[scalar-relativistic MP2] Fe–Pd pair (neutral atoms, isolated), b = 0 trajectory on the lowest electronic state found, as a function of relative translational energy (remark: not checked against measurements; less sure, as one determinant describes the pair poorly): distance of closest approach (at 1 eV) = 1.779 Å, distance of closest approach (at 3 eV) = 1.680 Å, distance of closest approach (at 30 eV) = 1.268 Å
[RPBE on rescaled r2SCAN geometries] MoP (P-6m2), free-standing 0.56 nm thick (10-10) film, 4 atomic layers thick, inequivalent surfaces, P termination on top, current in the [0001] direction at 300 K (remark: not checked against measurements): ballistic conductance per width = 4.27 G₀/nm, ballistic conductance per cross-sectional area = 0.586 ×10¹⁵ S/m², ratio to the bulk's ballistic conductance per area = 0.796, ratio to the bulk's conductivity (at the same constant relaxation time) = 0.500
[BEEF-vdW on rev-vdW-DF2 geometries] H-terminated Si(111) (one H per surface Si atom), ordered monolayer of the alkyne C6H10 (Si-H* + R-C≡CH → Si-CH=CHR*, R = butyl) (remark: not checked against measurements; a small difference, which magnifies errors): reaction energy per added molecule (on going from 3.13 to 3.91 per nm², negative if favourable) = -2.4 eV, reaction energy per added molecule (on going from 3.91 to 5.21 per nm², negative if favourable) = 0.0 eV
[PBEsol ΔSCF on r2SCAN+rVV10 geometries] HfO2(-111) (monoclinic, fluorinated, F coverage 18.3 nm⁻²), C atom (bonded to 2 C and N) of intact adsorbed aniline, surface coverage 0.76 nm⁻² (remark: not checked against measurements; the surface is metastable, as it has a lower form; a bond of the surface opens): core-level C 1s binding-energy shift (relative to C bonded to N and 2 C in gaseous aniline) = 0.72 eV
[r2SCAN with semicore states] low-density amorphous InGaZnO4 (4.75 g/cm³), Ga atom (bonded to 4 O at 1.83 to 1.87 Å), quenched, defect-free, sample ID 8 (remark: such values missed their lab check; a learned potential made the glass): quadrupole coupling C_Q of ⁷¹Ga = 25.7 MHz
[harmonic transition-state theory on RPBE//rev-vdW-DF2] reaction chd* → cyclo[CH2CHCHCHCHCH]* + H* on Ru(0001) precovered with 9.8 O per nm², 1.02 nm² cell, chd: 1,3-cyclohexadiene (remark: the layer rearranges into a higher form than its reference, and a lower one may exist; the reactant is unbound in this method, so this means little): log10 of the forward rate constant in s⁻¹ (200 °C) = 8.5, log10 of the forward rate constant in s⁻¹ (300 °C) = 9.4, log10 of the forward rate constant in s⁻¹ (400 °C) = 10.0
[PBEsol] Ca-doped m-Hf0.5Zr0.5O2 (P21/c), 6.25 cat% Ca, with 3.12% compensating O vacancies, epitaxially strained to the (001) plane of the polar phase at 0% biaxial strain, in its own lowest-energy orientation, single Hf15Zr15Ca2O62 SQS (remark: not checked against measurements): mean static permittivity (at fixed strain) = 18.9, static permittivity normal to the film (at fixed strain, with its long axis along the film's normal and its twofold axis in the film's plane) = 16.1, mean optical permittivity = 5.00, lowest principal static permittivity (at fixed strain) = 15.8, middle principal static permittivity (at fixed strain) = 20.3, highest principal static permittivity (at fixed strain) = 20.5
[r2SCAN+rVV10//rev-vdW-DF2] surface reaction Mo(NH3)Cl4(ads) → Mo(NH2)Cl4(ads) + H(ads) on the Mo/N-terminated (001) plane of β-Mo2N (remark: the same calculation in rev-vdW-DF2 missed its lab check; may include the slab's own magnetism): activation barrier from the adsorbed reactant = 1.39 eV
[r2SCAN+rVV10] SiO2 (amorphous), one CO molecule, at rest in the lowest-energy site of one cell, centered 3.34 Å from the nearest atom of the pristine glass, shortest contact C–O 3.23 Å (remark: a learned potential made the glass): harmonic wavenumber of the guest with the glass held still (highest mode) = 2180 cm-1, harmonic wavenumber of the guest with the glass held still (2nd highest mode) = 110 cm-1, harmonic wavenumber of the guest with the glass held still (3rd highest mode) = 80 cm-1, harmonic wavenumber of the guest with the glass held still (4th highest mode) = 60 cm-1, harmonic wavenumber of the guest with the glass held still (5th highest mode) = 50 cm-1
[HSE06] an N vacancy near the interface of Si3N4 on the polar faces of GaN, 5.5 Å into the amorphous Si3N4 from interface 1, the Ga face, (0001), of GaN against Si3N4, at a site bonded to 3 Si (remark: one site in one model; a metastable level; the defect moves or rebonds away from this site; this method missed its lab check; includes rebonding): vertical level above valence band of GaN (charge 0 to +1) = 0.57 eV, relaxation energy after the vertical transition (charge 0 to +1) = 2.52 eV, mass-weighted displacement ΔQ between the charge states (+1/0) = 7.0 amu^½ Å
[ωB97M-V/SMD//B3LYP-D4] aqueous wet-etch step in which two HF together break the Si-O bond of the SiO2 model Si(OSiH3)3-OH, 1 M pre-complexed etchant, +3 explicit H2O, associative route (remark: this method missed its lab check): Gibbs energy of the product complex relative to the separated reactants (25 °C) = 9.0 kJ/mol
[scalar-relativistic Hartree-Fock] F–Bi pair (neutral atoms, isolated), lowest potential curve found, separated-atom asymptote set to zero (remark: not checked against measurements): interaction energy (0.25 Å apart) = 7264.9 eV, interaction energy (0.3 Å apart) = 4687.9 eV, interaction energy (0.35 Å apart) = 3173.5 eV, interaction energy (0.4 Å apart) = 2233.1 eV, interaction energy (0.45 Å apart) = 1612.8 eV, interaction energy (0.5 Å apart) = 1183.5 eV